We ran HSEsol on the neutral V_S defect (site 4 of 4) in TaMoS4 (space group P1) (36-site supercell) and found that its density of states within about 0.4 eV of the Fermi level is 0.255 states/eV per atom. When the neutral Pd_In defect in PdCu2In (space group P4/mmm) (32-site supercell) is calculated with r²SCAN, the density of states within about 0.4 eV of the Fermi level is 0.323 states/eV per atom. We ran DFT-LDA on Mg2AuZn3 (space group R-3m) and found that its density of states within about 0.4 eV of the Fermi level is 0.256 states/eV per atom. When the Fe_Pt defect (next to 2 In and 10 Pt) in Pt5In (space group P-62m) (1 out of 30) is calculated with HSE12, the density of states within about 0.4 eV of the Fermi level is 0.472 states/eV per atom, the spin polarisation near the Fermi level is -35.05 %, the net spin moment of the cell is 10.32 μB and the largest spin moment on one atom is 3.911 μB.